DFT results

When an O atom (bonded to 2 In and 1 Zn at 1.93 to 2.06 Å) in a-InGaZnO$_4$ (low density, 5.53 g/cc) (sample 6, generated by quenching, no defect introduced) is calculated with r2SCAN (remark: such values missed their lab check; a learned potential made the glass), the ¹⁷O quadrupole coupling constant (C_Q) is 5.37 MHz and the EFG asymmetry parameter η is 0.21.